DFT results

Experimentally, Na3PS4 (I-43m) has a density of 2.2 g/cm³ (cubic, approximate value). When cubic Na3PS4 is calculated with r2SCAN+rVV10, the calculated density is 2.29 g/cm3, the energy relative to competing phases is 6 meV atom⁻¹ and the E_coh is 3.46 eV/atom.
When TlCrO3 in R3c is calculated with r2SCAN+U+rVV10, the smallest energy separation to the next band among states near the valence band maximum is 0.10 eV, the effective hole mass mh* along the direction of smallest mass is 3.15 m_e, the hole effective mass in the heaviest direction is 3.62 m_e and the energy separation to the next band at the valence band maximum is 0.23 eV.
We ran HSE06 on K3BiF6 in Fm-3m and found that its formation enthalpy is -2.63 eV/atom.
We ran isotropic Eliashberg theory in PBEsol on Pt2CuGa in P4/mmm and found that its superconducting transition temperature from isotropic Eliashberg theory is 0.0 K.
We ran r2SCAN on BaCuSi in P213 and found that its width of the transparency window above the lowest plasmon is 0.00 eV, its bandwidth of hyperbolic dispersion is 0.00 eV, its C*ab is 4, its CIELAB L* is 76, its red–green coordinate a* is -3 and its b* is -2.
When Li2ZnGeO4 in Pc is calculated with GW (G0W0 from r2SCAN), the calculated bandgap energy is 6.19 eV.
We ran r2SCAN on SrTiSi2O7·3H2O in P1 and found that its calculated density is 3.03 g/cm3 and its E_coh is 5.11 eV/atom.
We ran r2SCAN+D4 on IBr in Cmcm and found that its magnetic moment is 0.00 μB/atom.